Cu2PdI4 (space group I4/m) | r2SCAN+rVV10 | formation energy -0.17 eV per atom
BaZnSbF (space group P4/nmm) | DFT (r2SCAN) | net magnetic moment μ 0.00 Bohr magnetons per atom
KTaSe3 (space group P6_3mc) | DFT (r2SCAN) | volume per atom 28.7 Å³ per atom
CoO2 (space group I-42d) | r2SCAN+U | ρ 2.63 g/cm³ | E_hull (compound itself excluded from the hull) 382 meV per atom
NaCoN (space group P4/nmm) | DFT (r2SCAN) | volume per atom 15.1 Å³ per atom
Ba2Mg17 (space group R-3m) | DFT (PBE) | ρ 2.25 g/cm³ | E_hull (compound itself excluded from the hull) -17 meV per atom | cohesive energy 1.61 eV per atom | N(EF) 0.55 per eV per atom
SnB4O7 (space group Pmn21) | DFT (r2SCAN) | net magnetic moment μ 0.00 Bohr magnetons per atom
Fe7RhN (space group I-4m2) | DFT (r2SCAN) | net magnetic moment μ 2.29 Bohr magnetons per atom
Cr2N (space group Pnnm), no spin | DFT (PBE) | theoretical electronic band gap 0.00 eV [expt.: Cr2N (P-31m): band gap 0 eV (metallic, no gap)]
NaLaOS (space group P4/nmm) | r2SCANh | formation energy -2.60 eV per atom
double perovskite Cs2AgGaBr6 (space group Fm-3m) | DD-r2SCANH with spin-orbit coupling | theoretical electronic band gap 1.81 eV
K2Ba(O2)2 (space group Ibam) | DFT (r2SCAN) | ε∞ (r2SCAN) 2.75
Si-V | r2SCAN+rVV10 | formation energy 0.40 eV per atom
Li8PbO6 (space group R-3) | DFT (PBE) | formation energy -1.70 eV per atom
La2CrVO6 (space group P21/c) | r2SCAN+U | maximum atomic magnetic moment μ_max 2.37 μB | magnetization 0.00 T | E(lowest non-FM order) − E(FM) -44 meV per magnetic atom
Sc2CBr2 (space group P-3m1) | hybrid DFT (HSE06) | theoretical minimum direct energy gap 2.02 eV